| compound | symmetry | case | method | adsorption energy ΔE_O calculated with the BEEF-vdW functional [eV] |
|---|---|---|---|---|
| palladium telluride (Pd2Te) | Pnma | (100) facet, slab: large | BEEF-vdW, on RPBE's structures | 1.731 |